| formula | space group | system | method | remark | result |
|---|---|---|---|---|---|
| Sr2PtI(100) slab | P21/m, No. 11 | 12.3 Å thick layer | r²SCAN | doubtful | density of states within about 0.2 eV of the Fermi level 0.360 states/eV per atom |
| HfZr2N(010) slab | Immm, No. 71 | 10.9 Å thick layer | HSE | - | work function 3.4 eV |